Calculated properties

Compound  Case  Method  Ca–O(carboxy) WBI  Wiberg bond order of the Ca–hydroxide bond  Minimum calcium–water Wiberg bond index  Maximum calcium–water bond order (Wiberg)
[Ca(C2H3O2)(OH)(H2O)4] in aqueous solution  distorted capped octahedral, singlet, ligand bound by 2 carboxyl O; ligand, in any protonation state: acetate  ωB97M-V/SMD//B3LYP-D4 with no outer waters  0.07  0.07  0.04  0.07